First-principles data

With DFT (r2SCAN), we obtain for the lanthanum cobalt gallium carbide La2CoGaC (space group P4/mmm) a quadrupole coupling size (Co) of 130 MHz, a highest NQR line (Co) of 27.8 MHz, a field gradient Vzz (Ga) of 2.93 ×10²¹ V/m², a field gradient's asymmetry (Ga) of 0.00, a quadrupole coupling size (Ga) of 12.1 MHz and a highest NQR line (Ga) of 6.05 MHz. With r2SCAN+U, we obtain for BaCr(PO4)2 (space group P-3) a quadrupole coupling size (Cr) of 29.9 MHz, a highest NQR line (Cr) of 15.0 MHz, a field gradient Vzz (P) of -2.16 ×10²¹ V/m² and a field gradient's asymmetry (P) of 0.00. With r2SCAN+U, we obtain for the lithium copper palladium fluoride LiCuPdF6 (space group Pc) a quadrupole coupling size (Cu) of 130 MHz and a highest NQR line (Cu) of 65.4 MHz. With DFT (r2SCAN), we obtain for the niobium chromium boride NbCrB2 (space group Amm2) a quadrupole coupling size (Cr) of 6.91 MHz and a highest NQR line (Cr) of 3.55 MHz. Calculations on the lithium manganese zirconium chloride Li2MnZr6Cl15 (space group I4/mmm) with DFT (r2SCAN) yield a quadrupole coupling size (Mn) of 0.997 MHz and a highest NQR line (Mn) of 0.299 MHz. With DFT (r2SCAN), we obtain for MnPdPtZn intermetallic (space group I-4m2) a quadrupole coupling size (Pd) of 91.6 MHz, a highest NQR line (Pd) of 27.5 MHz, a field gradient Vzz (Zn) of -1.18 ×10²¹ V/m², a field gradient's asymmetry (Zn) of 0.00, a quadrupole coupling size (Zn) of 3.49 MHz and a highest NQR line (Zn) of 1.05 MHz. With r2SCAN+U, we obtain for the magnesium nickel vanadium oxide Mg30NiVO32 (space group P4/mmm) a quadrupole coupling size (V) of 0.399 MHz and a highest NQR line (V) of 0.085 MHz. Calculations on the strontium hafnium tungsten oxide SrHfWO6 (space group P-31c) with DFT (r2SCAN) yield a quadrupole coupling size (O) of 0.819 MHz and a highest NQR line (O) of 0.217 MHz. With r2SCAN+rVV10, we obtain for CsLi2AcSb2 (space group P-3m1) a quadrupole coupling size (Li) of 0.259 MHz, a highest NQR line (Li) of 0.129 MHz, a field gradient Vzz (Ac) of 0.97 ×10²¹ V/m², a field gradient's asymmetry (Ac) of 0.00, a field gradient Vzz (Sb) of 1.94 ×10²¹ V/m² and a field gradient's asymmetry (Sb) of 0.00. Calculations on K3PaSn2O6 (space group P-3m1) with DFT (r2SCAN) yield a quadrupole coupling size (O) of 2.99 MHz and a highest NQR line (O) of 0.893 MHz. With r2SCAN+rVV10, we obtain for C20H24BrNO3 (space group P1) a quadrupole coupling size (Br) of 545 MHz and a highest NQR line (Br) of 273 MHz. With DFT (r2SCAN), we obtain for Sr2CaMg3Sn4 intermetallic (space group P-4m2) a quadrupole coupling size (Ca) of 0.877 MHz and a highest NQR line (Ca) of 0.188 MHz. Calculations on TiV2Pd8 intermetallic (space group C2/m) with DFT (r2SCAN) yield a quadrupole coupling size (V) of 1.17 MHz and a highest NQR line (V) of 0.235 MHz. Calculations on CaLa2Cu2O7 (space group I4/mmm) with DFT (r2SCAN) yield a quadrupole coupling size (La) of 61.6 MHz, a highest NQR line (La) of 13.2 MHz, a field gradient Vzz (Cu) of 2.33 ×10²¹ V/m², a field gradient's asymmetry (Cu) of 0.02, a quadrupole coupling size (Cu) of 12.4 MHz and a highest NQR line (Cu) of 6.19 MHz. Calculations on the strontium calcium neptunium oxide SrCaNp2O8 (space group C2/m) with r2SCAN+U yield a quadrupole coupling size (Ca) of 2.49 MHz and a highest NQR line (Ca) of 0.524 MHz. Calculations on CrAsO4 (space group Cmmm) with r2SCAN+U yield a quadrupole coupling size (As) of 60.0 MHz and a highest NQR line (As) of 31.1 MHz.